Calculated properties

Task: estimate the GGA-PBEsol result for SnSi7 (R3) (at 6 GPa).
Answer: volume change -6.477 %

Task: estimate the GGA-PBE result for NbTiSr2O6 (P4/mmm) (at 4 GPa).
Answer: volume change -2.205 %

Task: estimate the PBE+D3(BJ) result for MoWS2Se2 (P3m1) (at 2 GPa).
Answer: volume change -3.304 %

Q: What does GGA-PBE give for Li7AuO4 (R-3m) (at 4 GPa)?
A: The volume change is -6.430 %.